First-principles data

compound, symmetry, system, method, remark, min. internuclear distance [Å]
AlBNP, "Cm, #8", -, PBEsol, -, 1.561
TaNbCN, "Cm, #8", -, PBE, -, 2.226
ordered PbSe0.8Te0.2, "C2/m, #12", -, PBEsol, -, 3.031
Fe2Ni3 intermetallic, "C2/m, #12", -, PBE, -, 2.495
Ta2WMo2, C2/m, -, PBEsol, -, 2.728
TaAsP, C2/m, -, r2SCAN, -, 2.382
Ni2AuAg intermetallic, "C2/m, #12", -, PBE, -, 2.682
Na2PS3, C2/m, -, PBEsol, -, 2.031
SrCeO3, P3m1, -, PBE, doubtful, 2.146
hafnium tantalum niobium carbide HfTa2NbC4, "C2/m, #12", -, r2SCAN, -, 2.217
ordered Ga0.75In0.25N, "Cm, #8", -, PBE, -, 1.940
pyrite-type NiS2, "Pa-3, #205", "(0 0 1) facet, slab thickness = 5.5 Å", PBEsol, doubtful, 2.133
NaCl-type KH, -, "(0 0 1) facet, slab thickness = 5.6 Å", PBEsol, doubtful, 2.762
monoclinic NaOH, -, -, PBEsol, -, 0.984
TiGeSi, P2/c, -, PBEsol, -, 2.545
palladium cadmium oxide PdCdO3, "Cc, #9", -, PBEsol, -, 1.886
IrCoGeSi, "P21, #4", -, PBE, -, 2.327
cadmium mercury zinc sulfide CdHg2ZnS4, "Cm, #8", -, PBE, -, 2.357
Al4SiO8, "C2/m, #12", -, PBEsol, -, 1.733
Mg2Sn3O8, C2/m, -, PBEsol, -, 1.988
titanium molybdenum silicide TiMoSi2, "P21/m, #11", -, PBEsol, -, 2.488
ordered Ta0.5Nb0.5C, "C2/m, #12", -, PBEsol, -, 2.212
ordered GaP0.4As0.6, "Cm, #8", -, PBEsol, -, 2.357
lanthanum lutetium oxide LaLuO3, "P21/m, #11", -, PBE, -, 2.180